{"formula": "Ge1 Si11", "sg": "Pmm2, no. 25", "case": "+3% uniaxial strain along [010], other dimensions held", "xc": "GW (G0W0@PBE)", "calculated Eg [eV]": 0.8}